MgYbGe [Pnma] by DFT (r2SCAN) => formation energy -0.66 eV per atom